Simulation summary

formula & space group & system & functional & remark & result \\
\hline
CsGdSe4 & P4/nbm & - & r²SCAN+rVV10 & - & maximum local moment m$_{max}$ 7.02 μB; spontaneous magnetization 0.00 T; ferromagnetic stabilization energy relative to the lowest competing magnetic order -3 meV per magnetic atom \\
tetragonal Fe$_3$Co$_7$ & #123 & - & r²SCAN+rVV10 & - & heat of formation -0.13 eV atom⁻¹ \\
orthorhombic TaPt & #51 & - & r²SCAN & the magnetic order is undecided & net spin moment 0.00 Bohr magnetons per atom \\
NbNiAs & Pnma & - & r²SCAN & - & second-largest principal plasma energy ħω_p as a fraction of the largest 0.99; planar-surface α$_s$ 45 %; visible light transmittance of a film 10 nm thick 23 %; Q$_{LSP}$ (−ε′/ε″) at 633 nm 0.00; reflectance at 633 nm 51 %; difference in %R between polarizations (λ = 633 nm) 3 points \\
CdSiP$_2$ chalcopyrite & - & temperature: 300, grain: 20, mass of: Si, mass: 112.4 & Boltzmann equation in r²SCAN, with Si's mass set to 112.4 & - & mean LTC at 300 K and 20 nm grain size from BTE calculations with the r2SCAN meta-GGA after changing one element's atomic mass 2.55 W m⁻¹ K⁻¹ \\
hexagonal Sc$_2$Al & #194 & - & r²SCAN & - & cell volume per atom 21.3 Å^3/atom \\
rocksalt YO & - & - & GGA-PBEsol & - & ω$_{ln}$ 19.1 meV; clean-limit London penetration depth 35 nm; ξ$_{clean}$ 44 nm; superconducting gap variation over the Fermi surface 57 %; electron–phonon coupling constant times mean square phonon energy 691 meV² \\
monoclinic Fe$_5$B$_2$ & #15 & (311)-oriented surface & r²SCAN & - & E$_{surf}$ 2.66 J/m2 \\
tetragonal Ba$_3$Ca$_4$ & #139 & (107)-oriented surface & r²SCAN & - & E$_{surf}$ 0.41 J/m2 \\
monoclinic Ag$_2$CO$_3$ & #11 & - & r²SCAN+rVV10 & - & net spin moment 0.00 Bohr magnetons per atom \\
orthorhombic BaRhPb & #62 & - & r²SCAN+rVV10, with independent particles & - & imaginary part of the film's refractive index at 248 nm 1.99; film refractive index at 248 nm 1.52 \\
tetragonal AgAlSnSe$_4$ & #82 & - & Boltzmann equation in r²SCAN+rVV10 & - & relative coherence contribution to the lattice thermal conductivity at 300 K (BTE, r2SCAN) 3.16 %; highest-to-lowest directional ratio of lattice thermal conductivity κ$_l$ at 300 K obtained by solving the BTE with r2SCAN force constants 1.07; worst-direction phonon thermal conductivity k$_{ph}$ at 300 K (Boltzmann transport, r2SCAN) 1.97 W m⁻¹ K⁻¹; average frequency-normalised phonon linewidth at 300 K (Boltzmann transport, r2SCAN) 2.17 %; orientation-averaged phonon thermal conductivity at 300 K from r²SCAN Boltzmann transport calculations 2.01 W m⁻¹ K⁻¹; direction-averaged lattice thermal conductivity κ$_L$ for 20 nm grains at 300 K from dispersion-corrected r2SCAN 0.733 W m⁻¹ K⁻¹ \\